Computed values

Within r²SCAN+rVV10, the band of the skeletal bend at C bonded to O and Ru (mixed with the skeletal bend at Ru bonded to two C and three O; the higher in wavenumber of 2 such; 2 modes per cell) at the reacting site after the step O-Ru(C5H5)(CO)2* + H2O → O-Ru(OH)(CO)2* + CpH (earlier: RuCpEt(CO)2 binds at O-H and loses Et as C2H6) on α-cristobalite SiO2(101) with a single-silanol density of 4.9 nm⁻² (1.6 nm² cell) (remark: not checked against measurements; the product may have lower forms) is found to have a per-cell infrared absorption intensity for light polarized normal to the surface of 1.8 km/mol.